r2SCAN+D4 gives zinc diselenite in C2/c a mass density of 4.79 g cm⁻³ and a formation energy ΔEcp relative to the most competing phases of 7 meV/atom. r2SCAN+rVV10 gives AlPTe₄ in P4̄2c a mass density of 4.52 g cm⁻³, a formation energy ΔEcp relative to the most competing phases of 111 meV/atom and a cohesive energy of 3.00 eV/atom. r²SCAN predicts that Ga₂Cu₂Nd in I4/mmm has a mass density of 7.70 g cm⁻³, a formation energy ΔEcp relative to the most competing phases of 6 meV/atom and a DOS at EF of 0.48 per eV per atom. r²SCAN predicts that Ti₃N₅ in I4/m has a mass density of 4.17 g cm⁻³, a formation energy ΔEcp relative to the most competing phases of 96 meV/atom, a cohesive energy of 6.15 eV/atom and a DOS at EF of 0.33 per eV per atom. r²SCAN predicts that Ba3SnO in Imma has a mass density of 5.54 g cm⁻³, a formation energy ΔEcp relative to the most competing phases of -59 meV/atom, a cohesive energy of 4.07 eV/atom and a DOS at EF of 0.02 per eV per atom. r2SCAN+rVV10 gives SnBa₁₁SiAs₈ in Iba2 a mass density of 5.20 g cm⁻³, a formation energy ΔEcp relative to the most competing phases of 108 meV/atom and a cohesive energy of 3.88 eV/atom. r²SCAN predicts that Co₂NiTe₄ in C2/m has a mass density of 8.10 g cm⁻³, a cohesive energy of 3.42 eV/atom and a DOS at EF of 0.367 per eV per atom. r²SCAN gives Zr₅Mg₂O₁₂ in P1̄ a mass density of 5.20 g cm⁻³, a formation energy ΔEcp relative to the most competing phases of 47 meV/atom and a cohesive energy of 6.99 eV/atom. r²SCAN predicts that GaBi₂O₅ in C2/c has a mass density of 7.61 g cm⁻³, a formation energy ΔEcp relative to the most competing phases of 87 meV/atom, a cohesive energy of 4.09 eV/atom and a DOS at EF of 0.08 per eV per atom. r²SCAN predicts that ZrY₃O in Pm3̄m has a mass density of 5.45 g cm⁻³, a formation energy ΔEcp relative to the most competing phases of 157 meV/atom and a DOS at EF of 1.14 per eV per atom. In the lab, BiVO4 (pucherite, Pbcn) shows a density of 6.69 g/cm³. r²SCAN gives BiVO4 in Pnc2 a mass density of 6.92 g cm⁻³, a formation energy ΔEcp relative to the most competing phases of 82 meV/atom and a cohesive energy of 5.09 eV/atom. r²SCAN gives Ni₃NaK₂H₉ in R3̄m a mass density of 3.07 g cm⁻³, a formation energy ΔEcp relative to the most competing phases of 42 meV/atom and a cohesive energy of 2.73 eV/atom.